| compound | system | method | remark | log base 10 of the number of barrier crossings per second per open site from the gas at 25 °C and 1 Torr | log base 10 of the number of barrier crossings per second per open site from the gas at 250 °C and 1 Torr | log base 10 of the number of barrier crossings per second per open site from the gas at 600 °C and 1 Torr | base-10 logarithm of the first-order rate constant in s⁻¹ for reaction of the adsorbed reactant at 25 °C | base-10 logarithm of the first-order rate constant in s⁻¹ for reaction of the adsorbed reactant at 250 °C | base-10 logarithm of the first-order rate constant in s⁻¹ for reaction of the adsorbed reactant at 600 °C |
|---|---|---|---|---|---|---|---|---|---|
| H-Si(111) surface with each top Si atom singly terminated | etch step (*Si)GeH2F + HCl(g) → *SiH + GeH2ClF(g) (HCl breaking the last Ge-Si back bond), 1.15 nm² cell | transition-state theory on r²SCAN+rVV10 | this method missed its lab check on barriers | -17.2 | -8.9 | -4.3 | -12.3 | -2.0 | 3.4 |